First-principles data

Carbon diffusing interstitially in Ni$_{2}$Al$_{3}$ [P$\bar{3}$m1, #164] (highest TS for 2D diffusion in the (001) plane, C coordination: 2 Al + 2 Ni) was studied in DFT-r2SCAN (remark: rough, from a coarse k-mesh), where its relaxation volume ΔV$_{rel}$ equals 6.3 Å³. Within r2SCAN+rVV10, the etch step (*Si)GeHF2 + HF(g) → *SiH + GeHF3(g) (HF breaking the last Ge-Si back bond) on Si(111), with one H on each top Si atom (1.15 nm² cell) is found to have a Ge-F distance at the transition state (a bond that the reaction forms) of 1.99 Å, a Si-H distance at the transition state (a bond that the reaction forms) of 1.74 Å, a fluorine–hydrogen separation in the transition state for the bond that breaks of 1.33 Å, a germanium–silicon separation in the transition state for the bond that breaks of 2.70 Å and a lower bound for the imaginary wavenumber at the transition state of 968 cm^-1. Within HSE06 on r2SCAN+rVV10 geometries, polar Pca2₁ orthorhombic HfO$_{2}$ ((011)-oriented film under +2% epitaxial (biaxial) strain, coherent polarization switching through the tetragonal phase) (remark: not checked against measurements; the tetragonal structure is distorted) is found to have a ΔE$_{sw}$ (switching barrier) of 73.9 meV per formula unit. Within r2SCAN+rVV10, polar orthorhombic (Pca21) HfO2 with Si on 6.25% of the cation sites ((001) film at +1% biaxial strain, one quasi-random Hf30Si2O64 cell, uniform polarization reversal with oxygen crossing the cation planes, through Pbcm) (remark: the polar phase is strongly distorted) is found to have a mean anion–cation relative displacement of 0.855 Å and an effective charge of an anion over its travel of -2.06 e. Within scalar-relativistic Hartree-Fock, an isolated neutral Co–Cd atom pair (lowest-energy electronic solution found, vs. two non-interacting atoms) (remark: not checked against measurements) is found to have an E$_{int}$ at R = 0.7 Å of 599.1 eV, an E$_{int}$ at R = 0.8 Å of 361.1 eV, an E$_{int}$ at R = 0.9 Å of 229.9 eV, an E$_{int}$ at R = 1 Å of 150.1 eV, an E$_{int}$ at R = 1.1 Å of 100.1 eV and an E$_{int}$ at R = 1.2 Å of 67.45 eV. Within LDA on r2SCAN+rVV10 geometries, wurtzite GaN with a nitrogen vacancy at a 180° domain wall on the (21$\bar{3}$0) plane (IDB* domain wall, kink-to-kink distance 2½ cells, step carried by the kinks already present, charge state q = +1, planar defect density of 1 per 87 Å² of wall) (remark: not checked against measurements; uncorrected for its images' field, which can attract the wall) is found to have a domain-wall step barrier through the defect, easier direction of 0.719 eV, an E$_{a}$ for the wall step through the defect, harder direction of 0.720 eV, an overall migration barrier of the domain wall past the defect in the easier direction of 1.450 eV and an overall energy barrier for the domain wall to pass the defect, harder direction of 1.450 eV. Within DFT-r2SCAN, a Zn atom (bonded to 5 O; 2.98 Å from the defect) at an O vacancy holding one H (charge +1; as H on metal; the missing O was bonded to 3 Ga; nearest metals Ga at 1.8 Å, Ga at 2.0 Å, Ga at 2.3 Å, Zn at 3.2 Å and Ga at 3.3 Å) in Ga-Zn-O in the amorphous phase (Ga:Zn at. ratio 2:1) (remark: such values missed their lab check; a learned potential made the glass) is found to have a ⁶⁷Zn quadrupolar coupling constant C_Q of -17.5 MHz and an EFG asymmetry parameter η of 0.78. An O atom (bonded to 2 Ga and 1 Zn; 3.56 Å from the defect) at an O vacancy holding one H (charge -1; as H on metal; the missing O was bonded to 3 Ga; nearest metals Ga at 1.3 Å, Ga at 2.0 Å, Ga at 2.4 Å, Ga at 3.0 Å and Ga at 3.5 Å) in Ga-Zn-O in the amorphous phase (Ga:Zn at. ratio 5:1) was studied in HSE06 on r2SCAN geometries (remark: such values missed their lab check; a learned potential made the glass; metals trap two of the electrons, and in HSE06 such forms are almost never as stable as charge +1), where its nuclear quadrupole coupling constant C_Q of ¹⁷O equals 3.75 MHz. Cl atom transfer from adsorbed MoOCl to the Si-terminated Mo$_{5}$Si$_{3}$(110) surface, leaving MoO* was studied in harmonic transition-state theory on optB88-vdW//rev-vdW-DF2 (remark: the same calculation in rev-vdW-DF2 missed its lab check on barriers; no saddle, and the path may rise further), where its decadic logarithm of the forward rate coefficient in s⁻¹ at 200 °C equals 10.7, its decadic logarithm of the forward rate coefficient in s⁻¹ at 300 °C equals 11.0, its decadic logarithm of the forward rate coefficient in s⁻¹ at 400 °C equals 11.3 and its log10 of the reverse reaction rate per site in s⁻¹ at unit coverages and 300 °C equals 11.3. the aqueous conversion of [Hf(C3H2O4)(OH)2(H2O)4] (dodecahedral, singlet, ligand bound by 2 carboxyl O) to [Hf(C3H2O4)(OH)2(H2O)3] (pentagonal bipyramidal, singlet, ligand bound by 2 carboxyl O) (balanced by liquid water; ligand, in any protonation state: malonate) was studied in ωB97M-V/SMD//B3LYP-D4 with 12 explicit outer waters and a learned potential's vibrations (remark: not checked against measurements; unsure by about 10 kJ/mol), where its standard Gibbs free energy change at 25 °C equals 6.0 kJ mol⁻¹. Within DFT-r2SCAN, wurtzite Al0.67Sc0.33N with O on 6.25% of the anion sites and compensating vacancies on 2.08% of the cation sites (stress-free, one quasi-random Al31Sc16N45O3 cell, uniform polarization reversal through the layered hexagonal structure) (remark: the same calculation in r2SCAN+rVV10 missed its lab check; real films switch at far lower fields) is found to have an E$_{c}$,int from the path's maximum slope, forward direction of 14.5 MV/cm and an intrinsic coercive field from the maximum slope of the switching path, backward of 14.2 MV/cm. Within transition-state theory on rev-vdW-DF2//r2SCAN+rVV10, the reaction Hf(MeCp)2Me(OMe) → C14H19HfO* + H* (by C-H scission; Hf(MeCp)2Me(OMe) = methoxo(methyl)bis(methylcyclopentadienyl)hafnium) at a full inhibitor layer of aniline (bound by aniline → C6H6N* + ½ H2; 1.9 per nm²) on bare Ru(0001) (1.57 nm² cell, gas at 10 Pa) (remark: not checked against measurements; with estimated vibrations) is found to have an Arrhenius activation energy referenced to the adsorbed state at 250 °C of 0.40 eV, a log10 k$_{fwd}$ (k$_{fwd}$ in s⁻¹, adsorbed reactant) at 250 °C of 6.6, a log10 of the backward rate constant (s⁻¹) at 250 °C of 5.7 and a decadic logarithm of the reaction probability per incident molecule at 250 °C of -4.5. F atom transfer from adsorbed SiF$_{2}$I to the Si-terminated CoSi$_{2}$(111) surface, leaving SiFI* was studied in harmonic transition-state theory on optB88-vdW//rev-vdW-DF2 (remark: the same calculation in rev-vdW-DF2 missed its lab check on barriers), where its decadic logarithm of the forward rate coefficient in s⁻¹ at 200 °C equals 6.7, its decadic logarithm of the forward rate coefficient in s⁻¹ at 300 °C equals 7.7, its decadic logarithm of the forward rate coefficient in s⁻¹ at 400 °C equals 8.5 and its log10 of the reverse reaction rate per site in s⁻¹ at unit coverages and 300 °C equals 11.0. The etch step (*Ge)2(*SiH)GeH + H2O(g) → (*Ge)2GeH(OH) + *SiH2 (H2O breaking the Ge-Si dimer bond) on Si0.5Ge0.5(100)-(2×1), with one H on each dimer atom (1.22 nm² cell) was studied in transition-state theory on ωB97M-V//r2SCAN+rVV10 (remark: r2SCAN+rVV10 missed its lab check on barriers; one random arrangement of the alloy), where its log10 r (r in s⁻¹ per free site) from the gas phase at 1 Torr, 25 °C equals -22.2, its log10 r (r in s⁻¹ per free site) from the gas phase at 1 Torr, 250 °C equals -11.4, its log10 r (r in s⁻¹ per free site) from the gas phase at 1 Torr, 600 °C equals -5.5, its log10 of the rate constant (s⁻¹) from the adsorbed state at 25 °C equals -16.7 and its log10 of the rate constant (s⁻¹) from the adsorbed state at 250 °C equals -4.5. Within r2SCAN+rVV10, the ligand transfer F* + SiCl4 → Cl* + SiFCl3, which hands Cl to the added Al atom (originally bonded to 5 F) on α-AlF$_{3}$(01$\bar{1}$2) with one extra AlF$_{3}$ formula unit (1.92 nm² supercell) (remark: not checked against measurements) is found to have an E$_{ads}$ of the reactant prior to reaction (more negative = stronger binding) of -0.71 eV, an energy change from the separated reactants to the products as adsorbed, desorption not included of -0.43 eV and a reaction energy from the separated reactants to the separated products, in the surface's lowest form found of -0.23 eV. Within HSE06 on r2SCAN geometries, a Zn atom (neighbours O at 1.94, 1.99 and 2.02 Å; H at 1.65 Å; nearest metal Zn at 2.92 Å; 1.65 Å from the defect) at interstitial H (charge -1; as H on metal; nearest metals Zn at 1.7 Å, Zn at 1.7 Å, Ga at 3.3 Å, Zn at 3.5 Å and In at 3.7 Å) in reduced-density amorphous InGaZnO$_{4}$ (ρ = 5.53 g cm⁻³) (remark: such values missed their lab check; a learned potential made the glass; usually not the lowest form at this charge) is found to have a ⁶⁷Zn quadrupolar coupling constant C_Q of -11.1 MHz and an EFG asymmetry parameter η of 0.65. gaseous SnMe3(SMe) was studied in PBE0-D3(BJ), where its molecular dipole moment equals 2.11 D, its ε$_{HOMO}$ equals -6.33 eV, its computed energy difference between the LUMO and the HOMO equals 5.87 eV, its zero-point vibrational energy equals 385.4 kJ mol⁻¹, its standard-state entropy at 298 K equals 460 J/(mol K) and its harmonic wavenumber of the strongest infrared band equals 783 cm^-1. Within ωB97X-D3(BJ), gaseous Si(CH3)3(NHSiH2NHSiH2N(CH3)2) is found to have a μ of 0.50 D. Within CCSD(T)//ωB97X-D3(BJ), electron-impact fragmentation of free [LiBr]2 into the LiBr⁺ cation and the LiBr⁻ anion (remark: not checked against measurements) is found to have a 0 K thermochemical limit for the reaction of 10.38 eV. Within ωB97M-V//ωB97X-D3(BJ), the gas-phase dissociation PhCF3⁺ → Ph + CF3⁺ (parent molecule: trifluoromethylbenzene) (remark: not checked against measurements) is found to have a 0 K dissociation energy of 4.19 eV. Within HSE06+rVV10 on r2SCAN+rVV10 geometries, one V atom on free-standing 1H-MoS$_{2}$ single layer with one column of S (upper and lower) substituted by O (remark: not checked against measurements; a trap on the path costs more to leave; assumes that the spin changes freely) is found to have a penetration barrier through the sheet from the landing site of 3.03 eV. A Si atom (bonded to 1 H at 1.65 Å, 2 Si at 2.33 to 2.34 Å and 2 Ge at 2.37 to 2.56 Å; bonded to the added H; 7.5 Å into the Si0.75Ge0.25 from the Si0.75Ge0.25/SiO2 interface at the channel's upper face) at interstitial H (charge -1; 7.5 Å into the Si0.75Ge0.25 from the Si0.75Ge0.25/SiO2 interface at the channel's lower face) in a stack of HfO$_{2}$/SiO$_{2}$ dielectric stack on the (001) surface of Si$_{0.75}$Ge$_{0.25}$ constrained in plane to the Si lattice constant was studied in PBEsol ΔSCF on HSE06 geometries (remark: atoms' shifts narrowly missed their lab check; one small model of the interface; the alloy is an ordered stand-in; the frozen core made Si's shifts 12% too large in test molecules), where its Si 2p core-level shift (CLS) from the mean binding energy inside the Si$_{0.75}$Ge$_{0.25}$ in the absence of the defect equals -0.40 eV, its initial-state term of the Si 2p XPS chemical shift, measured from the mean peak position within the Si$_{0.75}$Ge$_{0.25}$ layer of the defect-free model equals -0.41 eV and its final-state contribution to the Si 2p binding-energy shift relative to the mean line inside defect-free Si$_{0.75}$Ge$_{0.25}$ equals 0.01 eV. Within DFT-r2SCAN, V_O near the orthorhombic Hf$_{0.5}$Zr$_{0.5}$O$_{2}$(100)/amorphous SiO$_{2}$ interface (2.1 Å into the amorphous SiO2 from interface 2, at a site bonded to 2 Si, Fermi level at the VBM of orthorhombic Hf0.5Zr0.5O2, against O2 molecules) (remark: one site in one model; not converged with the cell's size; not checked against measurements) is found to have an E^f (q = +2) of 3.94 eV. An Al atom (bonded to 3 O at 1.76 to 1.78 Å and 1 N at 1.82 Å; bonded to the added N; 0.5 Å into the amorphous Al2O3 from the interface) at an O vacancy with added NH (charge 0; 1.2 Å into the amorphous InGaZnO4 from the interface) in a stack of non-crystalline Al$_{2}$O$_{3}$ layer over a non-crystalline InGaZnO$_{4}$ underlayer was studied in PBEsol ΔSCF on HSE06 geometries (remark: atoms' shifts narrowly missed their lab check; one small model of the interface; the frozen core made Al's shifts 12% off in test molecules), where its defect-induced shift in the Al 2p binding energy of the same atom equals -0.20 eV, its initial-state contribution to the Al 2p core-level shift relative to the same atom without the defect equals -0.12 eV and its Al 2p chemical shift due to final-state effects, relative to the same atom in the defect-free system equals -0.08 eV.